Calculated properties

Q: What does r2SCAN give for the (0001) facet of Fe₇Al₂ intermetallic in P-3m1 (outermost layer half a plane of Fe, subsurface Fe and Fe)?
A: The E_vac − E_F is 4.0 eV.

Task: estimate the r2SCAN result for S migration by the vacancy mechanism in La2O3 (hexagonal, on O's site, paired with a vacancy of O, charge 0) (remark: At the highest saddle the closed shell isn't the lowest electronic state; In r2SCAN a state with 2 unpaired electrons is lower at the lowest form or the saddle, and no path was calculated in it; this method missed its lab check).
Answer: migration barrier in the (0 0 1) plane 2.98 eV

Q: What does r²SCAN with HSE06 band edges give for an oxygen atom occupying a fluorine lattice site (O_{F}) in strontium tantalum fluoride SrTaF₇ in P2₁/m (4f (0.19, 0.08, 0.64), growth limit minimizing the defect's ΔH_f)?
A: The defect formation energy at mid-gap is 1.75 eV.

Task: estimate the HSE06 result for Ti on Hf's site in Hf3TiO8 in P-1 (site 2i at 0.22 0.79 0.77).
Answer: (0/1−) defect level above the top of the valence band 3.81 eV and (0/1−) defect level below the bottom of the conduction band 0.85 eV

Task: estimate the r2SCAN result for the (110) facet of NpPt intermetallic in Cmcm (outermost layer Np, subsurface Pt).
Answer: γ_surf 1.3 J m⁻²

Q: What does r2SCAN give for the (101) facet of lithium tantalum oxide Li₂TaO₃ in Immm (outermost layer TaO, subsurface Li)?
A: The E_vac − E_F is 3.1 eV.

Task: estimate the r2SCAN result for the (10-10) facet of strontium lanthanum zinc silicide SrLaZn₂Si₂ in P-3m1 (outermost layer half a plane of SrLa, subsurface ZnSi).
Answer: outward displacement of the outermost Sr atoms relative to the slab centre -0.16 angstrom and outward displacement of the outermost La atoms relative to the slab centre -0.16 angstrom

Task: estimate the r2SCAN result for the (100) facet of NiPt₈ intermetallic in I4/mmm (outermost layer half a plane of NiPt₂, subsurface 3 Pt).
Answer: outward displacement of the outermost Ni atoms relative to the slab centre -0.34 angstrom and outward displacement of the outermost Pt atoms relative to the slab centre -0.25 angstrom

Q: What does r2SCAN give for the (010) surface of Sr6Pt(CN2)2N3 in P21212 (ending in N over C, N and Sr, from the bulk band edges)?
A: The electron affinity χ is 2.9 eV.

Q: What does PBE0 give for a nitrogen interstitial adjacent to a sulfur atom occupying a nitrogen lattice site (Nᵢ–S_{N}) in wurtzite aluminium nitride (remark: S_N–N_i(+4) has rearranged away from the named sites; S_N–N_i(+4) may not be converged)?
A: The E_b ((S_{N}–Nᵢ)•••• from S_{N}• + Nᵢ•••, positive means attraction) is -0.59 eV.

In the lab, the (110) surface of ZnSe (F-43m) shows an ionisation energy of 6.82 eV ((110) face, photothreshold).
Q: What does HSE06 give for a (110)-oriented sphalerite zinc monoselenide surface (outermost layer ZnSe, subsurface ZnSe, from the bulk band edges)?
A: The ionization energy is 6.3 eV.

Task: estimate the r2SCAN result for the (011) facet of Sr₃GaAlSn₂ intermetallic in Imm2 (outermost layer Sr, subsurface Sr, Sn and Ga and, on the other side, outermost layer Sr, subsurface Sn and Al).
Answer: averaged surface energy E_surf 0.83 J m⁻² and average isotropic surface stress (positive = tensile) 0.3 N/m

Q: What does r2SCAN give for the (110) facet of MnPt₇ intermetallic in Fm-3m (outermost layer half a plane of Pt, subsurface MnPt₃)?
A: The magnetization integrated within the sphere around each topmost Mn atom is 4.26 μ_B.

Q: What does r2SCAN give for a (001)-oriented Sc₂Mg₂Ag₂AuZn surface in P-4m2 (outermost layer AgZn, subsurface ScMg)?
A: The E_vac − E_F is 4.1 eV.

Task: estimate the PBE0 result for an oxygen interstitial adjacent to a silicon atom occupying an yttrium lattice site (Oᵢ–Si_{Y}) in cubic yttrium sesquioxide (remark: the host may rearrange around Si_Y–O_i(+3)).
Answer: E_b ((Si_{Y}–Oᵢ)••• from Si_{Y}•• + Oᵢ•, positive means attraction) 0.67 eV

Task: estimate the r²SCAN with HSE06 band edges result for an aluminum-on-zinc antisite defect (Al_{Zn}) in zinc aluminum sulfide in Fd-3m (in the growth regime where the defect forms most readily).
Answer: defect formation energy of the +1 charge state for E_F at the valence band edge -2.49 eV, defect formation energy of the 0 charge state for E_F at the valence band edge 0.88 eV and defect formation energy of the -1 charge state for E_F at the valence band edge 4.53 eV

Q: What does HSE06 give for a (01-15)-oriented BaNi₂(AsO₄)₂ surface in R-3 (outermost layer O, subsurface O, from the bulk band edges)?
A: The electron affinity χ is 3.5 eV.

Q: What does HSE06 give for a zinc interstitial (Znᵢ) in cadmium zinc oxide Cd₂ZnO₃ in Imm2 (remark: further charges may be stable)?
A: The (2+/1+) defect level above the top of the valence band is 1.22 eV, the (2+/1+) defect level below the bottom of the conduction band is 0.04 eV, the (1+/0) defect level above the top of the valence band is 1.25 eV and the (1+/0) defect level below the bottom of the conduction band is 0.01 eV.

Q: What does r²SCAN+rVV10 with HSE06 band edges give for an antimony atom occupying a germanium lattice site (Sb_{Ge}) in La₃CuGeSe₇ in P6₃ (in the growth regime where the defect forms most readily)?
A: The defect formation energy at mid-gap is 0.65 eV.

Task: estimate the r²SCAN with HSE06 band edges result for a nitrogen atom occupying a sulfur lattice site (N_{S}) in copper(I) tetrathiophosphate in Pmn2₁ (2a site at x = 0, y = 0.14, z = 0.62, growth conditions giving the lowest defect formation energy).
Answer: defect formation energy of the 0 charge state for E_F at the valence band edge 2.27 eV and defect formation energy of the -1 charge state for E_F at the valence band edge 2.39 eV

Q: What does r²SCAN with HSE06 band edges give for a magnesium-on-aluminum antisite defect (Mg_{Al}) in T2-MgAl₂C₂ (in the growth regime where the defect forms most readily) (remark: further charges may be stable)?
A: The defect formation energy at mid-gap is 0.93 eV.

Task: estimate the r2SCAN result for a neutral missing gallium atom (v_{Ga}) in zinc gallium aluminum oxide ZnGaAlO₄ in Imma (Ga-rich).
Answer: E_f 9.7 eV

Q: What does r2SCAN give for the (100) facet of indium fluoride In₂F₃ in C2/m (outermost layer In, subsurface F)?
A: The outward displacement of the outermost In atoms relative to the slab centre is -0.71 angstrom.

Task: estimate the r2SCAN result for the (001) surface of TiBi2 in Fddd (ending in half a plane of Bi over Bi).
Answer: γ_surf 0.7 J m⁻²